First-principles data

tetragonal As1 Ti3 (001) surface (P42/n, no. 86), outermost layer As (out of TiAs), subsurface Ti (out of TiAs) and Ti
functional: r²SCAN
atom-projected moment m of the Ti atoms closest to the surface: 0.86 μ_B

cubic Co2 Ga1 Hf1 (100) surface (Fm-3m, no. 225), outermost layer a half layer of Co, subsurface HfGa
functional: r²SCAN
atom-projected moment m of the Co atoms closest to the surface: 1.58 μ_B

tetragonal Ge1 Ni8 (100) surface (I4/mmm, no. 139), outermost layer a half layer of Ni2Ge, subsurface 3 Ni
functional: r²SCAN
atom-projected moment m of the Ni atoms closest to the surface: 0.76 μ_B

orthorhombic Co2 Ge1 N1 Sr1 (112) surface (Cmcm, no. 63), outermost layer Co, subsurface Ge
functional: r²SCAN
atom-projected moment m of the Co atoms closest to the surface: 1.19 μ_B

monoclinic Ni2 O5 Zn1 (001) surface (C2/m, no. 12), outermost layer NiO, subsurface O
functional: r²SCAN
atom-projected moment m of the Ni atoms closest to the surface: 0.95 μ_B

monoclinic Cr1 Mg5 S6 (10-1) surface (C2/m, no. 12), outermost layer S, subsurface Mg5CrS4
functional: r²SCAN
atom-projected moment m of the Cr atoms closest to the surface: 3.53 μ_B

monoclinic Ge2 Mn1 Na1 O6 (110) surface (C2/c, no. 15), outermost layer O, subsurface MnO
functional: r2SCAN+U
atom-projected moment m of the Mn atoms closest to the surface: 3.25 μ_B

tetragonal Mn1 O7 Si2 Sr2 (110) surface (P-421m, no. 113), outermost layer a half layer of Mn, subsurface 2 O
functional: r2SCAN+U
atom-projected moment m of the Mn atoms closest to the surface: 4.07 μ_B

monoclinic O9 Sr3 Ti2 V1 (100) surface (C2/m, no. 12), outermost layer a half layer of O, subsurface SrTi
functional: r2SCAN+U
atom-projected moment m of the V atoms closest to the surface: 0.71 μ_B

monoclinic Fe1 O1 Se1 (100) surface (P21/c, no. 14), outermost layer Se, subsurface Fe
functional: r²SCAN
atom-projected moment m of the Fe atoms closest to the surface: 3.25 μ_B

orthorhombic Ca1 Cr1 F7 Sr1 (100) surface (Pnma, no. 62), outermost layer F, subsurface CaF4
functional: r2SCAN+U
atom-projected moment m of the Cr atoms closest to the surface: 2.28 μ_B

orthorhombic B2 Cr2 Ir1 (010) surface (Pnnm, no. 58), outermost layer B, subsurface Ir
functional: r²SCAN
atom-projected moment m of the Cr atoms closest to the surface: 2.36 μ_B

Ca3MnN3 (Cmcm), (111) surface, ending in Ca over Ca and N
functional: r²SCAN
atom-projected moment m of the Mn atoms closest to the surface: 0.78 μ_B

GdGaO3 (Pnma), (110) surface, ending in O over half a plane of O and Gd
functional: r²SCAN
atom-projected moment m of the Gd atoms closest to the surface: 6.79 μ_B

C15 YFe2 (111) surface (Fd-3m, no. 227), outermost layer a half layer of Fe, subsurface Y
functional: r²SCAN
atom-projected moment m of the Fe atoms closest to the surface: 2.71 μ_B
atom-projected moment m of the Y atoms closest to the surface: 0.39 μ_B

Heusler Co2MnSb (110) surface, outermost layer Co2MnSb, subsurface Co2MnSb
functional: r²SCAN
atom-projected moment m of the Co atoms closest to the surface: 1.47 μ_B
atom-projected moment m of the Mn atoms closest to the surface: 3.78 μ_B

tetragonal Mn1 P2 Pd7 (103) surface (I4/mmm, no. 139), outermost layer a half layer of Pd, subsurface Pd and Pd
functional: r²SCAN
atom-projected moment m of the Mn atoms closest to the surface: 4.30 μ_B

cubic Ga1 Ni2 O4 (100) surface (Fd-3m, no. 227), outermost layer a half layer of Ga, subsurface Ni2O4
functional: r²SCAN
atom-projected moment m of the Ni atoms closest to the surface: 1.08 μ_B

monoclinic Mn1 Na1 O4 Rb2 (010) surface (P21/m, no. 11), outermost layer O, subsurface Rb2NaMnO2
functional: r2SCAN+U
atom-projected moment m of the Mn atoms closest to the surface: 1.54 μ_B

trigonal Cu2 Li1 P2 Yb1 (01-11) surface (P-3m1, no. 164), outermost layer a half layer of Li, subsurface Cu
functional: r²SCAN
atom-projected moment m of the Yb atoms closest to the surface: 0.36 μ_B

NiP4O11 (P21/c), (100) surface, ending in O over P
functional: r2SCAN+U
atom-projected moment m of the Ni atoms closest to the surface: 1.73 μ_B

Ag2P2O7 (C2/m), (11-1) surface, ending in O over O
functional: r²SCAN
atom-projected moment m of the Ag atoms closest to the surface: 0.08 μ_B

VRh (Cmmm), (110) surface, ending in Rh over V
functional: r²SCAN
atom-projected moment m of the V atoms closest to the surface: 1.45 μ_B

monoclinic C2H10F10N2Np2 (10-1) surface (C2/c, no. 15), outermost layer F (out of H2F), subsurface F, 2 H (out of H2F) and F
functional: r2SCAN+rVV10
atom-projected moment m of the Np atoms closest to the surface: 2.49 μ_B